First-principles data

crystal & symmetry & case & theory & Seebeck coefficient with 10²⁰ electrons per cm³ at 300 K, with scattering in proportion to the density of states [μV/K] & Seebeck coefficient with 10²⁰ holes per cm³ at 300 K, with scattering in proportion to the density of states [μV/K] \\
\hline
trigonal SbTbTeZn & P3m1, #156 & temperature: 300, doping: 20 & scattering in proportion to the density of states in r2SCAN with spin-orbit coupling & -103 & 30 \\